First-principles data

1. PtSb [P63/mmc], on the lattice of PtBi: MACE-MPA-0 (machine-learned potential) lowest zone-center optical phonon frequency (negative if imaginary) 26.15 cm^-1
2. WMoS4, sheet, uniaxial ΔL/L0 = +3% along the in-plane direction orthogonal to a shortest lattice vector: PET-OMat-S (machine-learned potential) lowest zone-center optical phonon frequency (negative if imaginary) 137.8 cm^-1
3. Ca2VN3 [C2/c], biaxially strained by +2.25% in the (001) plane, cell otherwise fixed: PBEsol lowest zone-center optical phonon frequency (negative if imaginary) 76.61 cm^-1, mean electronic dielectric constant ε∞ 6.979, long-wavelength index of refraction (isotropic average) 2.642
4. ZnSiO3 [Imm2], input structure: Imm2: PBEsol lowest zone-center optical phonon frequency (negative if imaginary) 106.3 cm^-1, mean electronic dielectric constant ε∞ 4.112, long-wavelength index of refraction (isotropic average) 2.028; vs observed: ZnSiO3 (amorphous): refractive index 1.65 (at 589 nm)
5. Sb2Te3, sheet: PBE lowest zone-center optical phonon frequency (negative if imaginary) 44.54 cm^-1
6. Sr2ZrSnS6 [P-3m1]: SevenNet-0 (machine-learned potential) lowest zone-center optical phonon frequency (negative if imaginary) -122.2 cm^-1
7. zinc-blende HgSe [F-43m], ε_biax = +1.5% in the (001) plane: LDA lowest zone-center optical phonon frequency (negative if imaginary) 125.3 cm^-1
8. WS2, sheet: PBEsol lowest zone-center optical phonon frequency (negative if imaginary) 295.0 cm^-1